First-principles data

## gaseous V(NtBu)Cl3
PBE0-D3(BJ) results
central-atom-to-ligand V-N distance: 1.583 Å
central-atom-to-ligand V-Cl distance: 2.152 Å
IAO atomic charge at the V center: 1.11 e
Q_Bader of the central V: 1.94 e

## cubic AlSb (F-43m, No. 216), perfect 0° (screw) dislocation, Burgers vector 1/2⟨110⟩, line along ⟨110⟩, lowest core structure found, dipole array with cores 21 Å apart
r2SCAN meta-GGA results
remark: not checked against measurements
lower end of the bond-angle range in the core region: 85 deg
largest bond angle in the core: 129 deg
(ΔV/V_bulk)_min of the atomic Voronoi cells at the core: -5.8 %
maximum change in atomic Voronoi volume relative to bulk at the dislocation core: 8.9 %

## HfO2/SiO2 on Si(001) (model 2), Si dangling bond (backed by two Si and one O) (charge 0; spin moment 1 μB; 0.6 Å into the Si from the Si/SiO2 interface at the channel's upper face; nearest its centre are Si at 0.0 Å, O at 1.7 Å and Si at 2.3 Å) in a stack
PBEsol on HSE06 geometries results
remark: atoms' shifts narrowly missed their lab check; one small model of the interface
initial-state shift in the 1s binding energy of one oxygen atom caused by the defect centered 4.3 Å away: 0.00 eV
initial-state shift in the 2p binding energy of one silicon atom caused by the defect centered 4.3 Å away: 0.00 eV

## wurtzite AlN with Mg on 25% of the cation sites and Ti on 25% of the cation sites, stress-free, one quasi-random Al24Mg12Ti12N48 cell, lowest unconstrained path found for polarization reversal in 48 formula units
HSE06 on r2SCAN+rVV10 geometries results
calculated band-gap energy (at the transition state): 2.07 eV

## gas-phase dissociative ionization e⁻ + HNEt2 → CH3CH2NHCH2CH2⁺ (rearranged) + H + 2 e⁻, parent molecule: diethylamine
ωB97M-V//ωB97X-D3(BJ) results
thermochemical onset at 0 K: 9.02 eV

## amorphous In-Ga mixed oxide with a molar In-to-Ga ratio of 1:1, O atom (neighbours Ga at 1.83 Å (which has 4 O), Ga at 1.92 Å (3 O), In at 2.14 Å (4 O); 2.86 Å from the defect) at an O vacancy (charge +1; the missing O was bonded to 3 Ga; nearest metals Ga at 1.9 Å, Ga at 2.2 Å, Ga at 2.2 Å, Ga at 3.3 Å and In at 3.3 Å)
r2SCAN meta-GGA results
remark: a learned potential made the glass; it may ionize in a larger cell; this form is never the stable one in HSE06
s-orbital spin population in the atom's PAW sphere: 0.009 electrons
spin-up minus spin-down p occupancy of the atom's PAW sphere: 0.033 electrons

## reaction Ti(CH3CH(CH3)O)4* + H* → Ti(CH3CH(CH3)O)3* + CH3CH(CH3)OH* on Si-terminated C49-TiSi2(021) (axes a < c < b)
RPBE//rev-vdW-DF2 results
remark: the saddle is only one stage's, and another may be higher; a lower path, on which other bonds change too, may exist; DFT didn't follow the whole path
Ea relative to separately adsorbed reactants: 2.06 eV

## heterogeneous reaction Ir(CH2CHCH2)3(gas) + 9 O2(gas) → Ir(solid) + 9 CO2(gas) + 15/2 H2(gas)
optB88-vdW//rev-vdW-DF2 results
remark: this method missed its lab check, putting depositions too far uphill
reaction energy without zero-point or thermal corrections: -36.77 eV
Gibbs reaction energy at 200 °C, all gases at 1 bar each: -41.29 eV
Gibbs reaction energy at 300 °C, all gases at 1 bar each: -42.01 eV
Gibbs reaction energy at 400 °C, all gases at 1 bar each: -42.75 eV